Simulation summary

Calculations on AuSb2S2 in P21/m with r2SCAN + SOC (remark: The undoped crystal's own electrons and holes change the coefficient by 10 μV/K or more up to 10²¹ per cm³ at 300 K, up to 10²¹ at 600 K and up to 10²¹ at 900 K, and the second set's often at heavier doping and lower temperature too. Those values hang on the overlap, and on giving electrons and holes the same relaxation time. r2SCAN can close a real gap. HSE06 gives these bands no gap) yield a Seebeck coefficient α without doping (third most conductive axis, T = 300 K) of -13 μV/K, a Seebeck coefficient α without doping (third most conductive axis, T = 600 K) of -16 μV/K and a Seebeck coefficient α without doping (third most conductive axis, T = 900 K) of -29 μV/K.